Within r2SCAN meta-GGA, BaSrIr2N2 in P-4m2 is found to have an EFG V<sub>zz</sub> (Ir) of -55.4 ×10²¹ V/m², an iridium electric field gradient (EFG) asymmetry parameter of 0.08, an Ir NQCC (absolute value) of 1093 MHz and a max. NQR freq. (Ir) of 547 MHz.

Within HSE06 + spin-orbit coupling, half-Heusler VCoSn in F-43m is found to have an intrinsic carrier concentration at 600 K of 2.3e+15 cm⁻³ and an intrinsic carrier concentration at 900 K of 3.4e+17 cm⁻³.

Within r²SCAN + spin-orbit coupling, ordered GaSe<sub>0.75</sub>S<sub>0.25</sub> in P6<sub>3</sub>mc, hexagonal is found to have an electrical conductivity per relaxation time σ/τ of the undoped material at 900 K of 0.00066 ×10¹⁸ per Ω m s.

Germanium at the boron position (GeB) in orthorhombic BiB<sub>3</sub>O<sub>6</sub> (4a position (0.0, 0.82, 0.08), optimal growth conditions for forming this defect) was studied in r²SCAN with HSE06 band edges, where its defect formation energy at mid-gap equals 1.43 eV.